DFT results

Q: What does DFT-HSE06 give for tungsten on the indium site near the interface of a-Al2O3 on a-In3GaZn2O8 (distance from interface 1 into the amorphous In3GaZn2O8: 2.5 Å) (remark: one site in one model; shallow levels aren't counted)?
A: The stable charge across the gap of amorphous In3GaZn2O8 is 3 e.

Q: What does DFT-HSE06 give for interstitial hydrogen near the interface between amorphous HfO2 and the underlying amorphous In3GaZn2O8 (3.6 Å deep in the amorphous In3GaZn2O8 measured from interface #2, number of bonds: 1 to O for charge +1 e, 1 to In for charge -1 e) (remark: one site in one model; shallow levels aren't counted)?
A: The stable charge across the gap of amorphous In3GaZn2O8 is 1 e.